| Compound | Symmetry | System | Theory | Remark | Change in the rigid work of separation per O atom (from the pure crystal's) [eV] | Peak traction (in rigid separation, estimated at r2SCAN's peak opening) [GPa] | Relative change in the peak traction (from the pure crystal's, estimated at r2SCAN's peak opening) [%] |
|---|---|---|---|---|---|---|---|
| MoSi₂ | I4/mmm, tetragonal | brittle cleavage along a (001) sheet of O solutes occupying Si lattice sites, C11b structure, 2.44 O per nm² or 1 per 4 primitive cells of the plane, neutral cell, cut between atomic planes 1.33 Å apart, with Si outermost on both sides | r²SCAN+rVV10 on r²SCAN geometries | not checked against measurements | -2.25 | 31.0 | -14.7 |